Calculated properties

formula & space group & case & method & ∫(ρ↑ − ρ↓) dV over the atom's Voronoi cell [electrons] \\
\hline
diamond cubic Si & Fd-3m & interstitial Al, charge +2, spin 1/2, about Td symmetry, nucleus: Si with 4 Si at 2.36 to 2.43 Å and 1 Al at 2.77 Å, 2.77 Å from the atom with the most spin, mean of 6 alike & r²SCAN on HSE06 geometries & 0.016 \\